{"formula": "Ta6FeAlGa", "sg": "P-6", "xc": "SevenNet-l3i5 (machine-learned potential)", "remark": "doubtful: the cell and its end members may not have kept one structure", "ΔE_mix vs. P-62m Ta6FeAl2 and P-62m Ta6FeGa2 [meV per atom]": 0.317}